Computed values

monoclinic CaMgRh$_{2}$Ge$_{2}$ (calcium magnesium rhodium germanide) in C2/m, no. 12, neutral Ca vacancy defect (VCa), 24-atom cell, chemical potentials of the pure elements | PET-MAD-S 1.6 (machine-learned potential) | energy of formation 3.56 eV